First-principles data

the reaction WO(CH3)Cl3* + H* → WOCl3* + CH4* on W(110); rev-vdW-DF2 (remark: this method missed its lab check; the barrier may be far too high, as the path may not begin at the reactant's lowest pose); transition-state energy relative to the separately adsorbed reactants 1.21 eV
tungsten(IV) selenide, tungsten recoil atom, 2H polytype, bonded to 6 Se, 150-atom cell at 0 K, at r2SCAN+rVV10's lattice, kicked along [0.69 0.31 -1 -0.51], 31° from pointing at a bonded neighbour, on a line that passes 1.3 Å from the Se atom 2.2 Å ahead; r2SCAN molecular dynamics (remark: not checked against measurements; from the kinematics of one head-on collision with a free atom); minimum incident H ion energy to transfer the threshold displacement energy (any surviving defect) 1200 eV; minimum incident He ion energy to transfer the threshold displacement energy (any surviving defect) 312 eV; minimum incident B ion energy to transfer the threshold displacement energy (any surviving defect) 124 eV; minimum incident F ion energy to transfer the threshold displacement energy (any surviving defect) 76.6 eV; minimum incident Ar ion energy to transfer the threshold displacement energy (any surviving defect) 44.3 eV; minimum incident As ion energy to transfer the threshold displacement energy (any surviving defect) 31.6 eV
polar orthorhombic (Pca21) HfO2 with Al on 6.25% of the cation sites and W on 3.12% of the cation sites, stress-free, one quasi-random Hf29Al2WO64 cell; r2SCAN+rVV10 (remark: not checked against measurements); lattice parameter a 5.237 Å; lattice constant b 4.983 Å; c 5.024 Å
Pt_Mo defect in a free-standing 2H-MoSe₂ monolayer; rev-vdW-DF2 (remark: such values missed their lab check); donor level (1+/0) above Ev 0.17 eV
w-aluminium nitride, C-for-N substitution complexed with a Zn-for-Al substitution (C(N)–Zn(Al)), in its lowest form at each charge; DD-r2SCAN (remark: the pair may not be bound; not checked against measurements); trace of the relaxation volume tensor for q = -2, EF at the VBM 8.8 Å^3; relaxation volume in charge state -2 with the Fermi level at the conduction band minimum -5.3 Å^3; sensitivity of the defect formation energy to biaxial tensile strain in the (001) plane, charge state -2, electron chemical potential at the VBM -433 meV/%; dE^f/dε under [100] uniaxial tension, charge state -2, EF = EV -154 meV/%
Si(111), with one H on each top Si atom, etch step (*Si)3SiBr + H2O(g) → (*Si)2SiBr(OH) + *SiH (H2O breaking the Si-Si back bond), 1.15 nm² cell; r2SCAN+rVV10 (remark: its k-points omit Γ, so the gap may be too wide); calculated E_gap (thin slab, incl. surface states, before reaction) 1.43 eV; calculated HOMO–LUMO gap of the thin slab after the step (including surface states, any gaseous product removed) 1.49 eV
amorphous In-Ga oxide (In:Ga = 1:1), O atom (bonded to 2 In and 1 Ga; to 3 In and 1 Ga without the defect; 3.31 Å from the defect) at interstitial H (charge +1; as a hydroxyl; nearest metals Ga at 2.5 Å, In at 2.6 Å, In at 2.9 Å, Ga at 3.1 Å and Ga at 3.2 Å); DFT-r2SCAN (remark: not checked against measurements; a learned potential made the glass; without the cell's charged background, about 0.2 eV higher per unit of positive charge; with the core hole its sign may differ); initial-state O 1s core-level binding energy shift relative to the O average in the defect-free film 0.37 eV; O 1s BE shift (initial state only, same atom, defective minus pristine) 0.11 eV
the reaction BH3* → BH2* + H* on Mo(110) precovered with 6.2 I per nm², 1.12 nm² cell; RPBE//rev-vdW-DF2 (remark: not checked against measurements); reaction energy at infinite separation of the adsorbed species -0.34 eV
triniobium aluminide (Pm3̄n), isolated [110] nanowire with a diameter of 0.46 nm, made, 7 atoms per repeat, as Al2Nb5; DFT-r2SCAN; fraction of bulk bonds broken in the ideal cut (bond cutoff 3.49 Å) 62 %; ratio of undercoordinated to total atoms Nuc/N_tot for the ideal bulk truncation 100 %
clean Al(111) single-crystal surface, ordered monolayer of the thiol C6H6S (R-SH → RS* + ½ H2, R = phenyl), 3.63 molecules per nm², 1 per cell; rev-vdW-DF2; mean count of surface attachment bonds 2 per molecule; avg. bond length, adsorbate S to substrate Al 2.46 Å
a single Sn adatom at a B step (with a triangular microfacet) of Ru(0001); RPBE (remark: the same calculation in r2SCAN+rVV10 missed its lab check on metal adatoms); E_ads(step foot) relative to the gas-phase atom (negative = exothermic) -4.449 eV
zirconium mononitride (Fm3̄m), oxygen trapped by the nitrogen vacancy, O next to 6 Zr; RPBE on rescaled r2SCAN geometries (remark: not checked against measurements); binding energy Eb between the vacancy and the O interstitial (zero-point vibrations omitted, positive if binding is favourable) 3.85 eV; Eb(O–vacancy) for interstitial O (positive = bound, incl. r²SCAN ZPE) 3.91 eV